HSE06 hybrid DFT run on La2O9W2 (P-1) finished: heat of formation = -2.8 eV atom⁻¹; vs lab value: formation enthalpy -3707 kJ/mol
DFT (PBEsol) run on Ga4Nb11 (P2/m) finished: B0 = 176 GPa